Simulation summary

1. Li2MnSiS4 (space group I-4): r²SCAN nearest neighbours (Si–S) 2.13 Å, nearest neighbours (Li–S) 2.41 Å, nearest neighbours (Mn–S) 2.41 Å